We ran hybrid DFT (HSE06) on MoHfN (P4/nmm) and found that its electronic DOS in a window of about ±0.2 eV centered on the Fermi energy is 0.278 states/eV per atom.
We ran AK13 on a Pt dopant on a Li site (PtLi) in Li2NaAsO4 (Pmn2_1) (25% Pt) (remark: doubtful) and found that its net μ_spin per cell is 0.200 μ_B and its largest on-site spin moment is 0.152 μ_B.
When a neutral Sn-site vacancy (VSn) (site 2 of 2) in a sheet of ordered Sn0.5Ge0.5Se (32-atom cell) is calculated with DFT-PBEsol, the separation of the outermost nuclei along the surface normal is 3.057 Å, the mean radial shift ⟨Δr⟩ of the defect's first neighbours (negative if inward) is 0.185 Å and the maximum displacement of a host atom from its unrelaxed position is 0.380 Å.
We ran hybrid DFT (HSE06) on Cl substituting for O in SrLa2AlO (P2/m) (1 in 6) and found that its electronic DOS in a window of about ±0.4 eV centered on the Fermi energy is 0.414 states/eV per atom.
When the (0001) surface plane of GaCu3Au3 (P6_3/m) (6.7 Å film) is calculated with vdW-DF3-opt1, the work function is 5.2 eV.
When Au6Mg (P4/mmm) is calculated with r2SCAN+SOC, the electronic DOS in a window of about ±0.4 eV centered on the Fermi energy is 0.278 states/eV per atom.
When BaSr3S4 (P4/mmm) is calculated with PBEsol+D3(BJ) (remark: doubtful: it includes the strain energy of another functional's geometry), the enthalpy of formation is -2.5 eV atom⁻¹.
When a two-dimensional (2D) nanosheet of MnS6F2 (C2/m) (2 layers) is calculated with HSE06+D3 (remark: not the ground state), the largest on-site spin moment is 4.616 μ_B.